crystalline Ni₃Ti on an a-ZrO₂ substrate, with 7 O/nm² at the interface | r²SCAN (remark: a learned potential made the glass; this method failed its lab check) | effective work function 4.246 eV
SrSnO₃/KTa₀.₅Nb₀.₅O₃ interface, pseudomorphic on SrSnO₃(001) | a dielectric-dependent hybrid + spin-orbit coupling (remark: this method failed a lab check: barrier for electrons) | electron barrier from the first layer into the second -0.458 eV
MgS0.875Se0.125/Al0.25Ga0.75As on Al0.25Ga0.75As(110) | HSE06 + spin-orbit coupling (remark: this method failed a lab check: barrier for electrons) | electron barrier from the first layer into the second -0.205 eV
LaYO₃ (001)/CuAlSe₂ (101) junction | r²SCAN+rVV10 with HSE06 band edges | valence offset (film less substrate) -2.01 eV | conduction offset (film less substrate) 2.04 eV
amorphous SiO2/largely crystalline HfO2 with an oxide layer of 75% Th and 25% Ba | r²SCAN with HSE06's opening (remark: a learned potential made the glass) | theoretical slab gap 4.936 eV
H-terminated diamond (110)–WGe₂ interface | r²SCAN | interface energy 0.42 J/m²
largely disordered PtTl on an a-ZrO₂ substrate, with 2 O/nm² at the interface | r²SCAN (remark: a learned potential made the glass; this method failed its lab check) | effective work function 5.162 eV
CaF₂ (111) on top of Na₄OI₂ (001) | r²SCAN+rVV10 | work of separation 0.21 J/m² | shortest distance across 2.42 Å | interface dipole -0.53 eV
MoSi₂ (110)/single-layer HfSe₂ contact | r²SCAN+rVV10 | unrelaxed work of separation 0.722 J/m² | spacing 2.859 Å | work function of the contact 4.139 eV | change of vacuum level on adding the sheet 0.706 eV
NbTe₂ (20-1) on top of PrHg (111) | r²SCAN+rVV10 | work of separation 1.53 J/m² | shortest distance across 3.09 Å | contact potential 2.39 eV
GeSe (001)/SrN₂O₆ (110) junction | r²SCAN+rVV10 with HSE06 band edges | valence offset (film less substrate) 3.75 eV | conduction offset (film less substrate) -0.70 eV
GaN with an a-La₀.₉Ca₀.₁O₁.₂₄N₀.₁₄ overlayer | dielectric-dependent PBE0 (remark: a learned potential made the glass) | theoretical insulator gap 3.589 eV